First-principles data

Li₂Ba(O₂)₂ (space group I4̄2d) was studied in r2SCAN, where its calculated density equals 3.77 g/cm^3 and its cohesive energy E_c equals 3.98 eV per atom.